Simulation summary

Calculations on TiBrCl2 (Cmcm) with r2SCAN+U+rVV10 yield a maximum local magnetic moment of 0.75 μ_B, a J$_s$ of 0.00 T and a lowest energy among non-FM spin configurations, referenced to FM of -290 meV per magnetic atom.

Calculations on CuMnBr$_4$ (P2/c, No. 13) with r2SCAN+U+rVV10 yield a formation energy of -0.77 eV/atom.